Compound  Symmetry  Functional  Remark  Energy of mixing from Cu2ZnZrSe4 and Ag2ZnZrSe4 in the Fmm2 structure [meV/atom]
Zr2Zn2Ag3CuSe8  C2  HSE06  doubtful: it includes the strain energy of another functional's geometry  10.96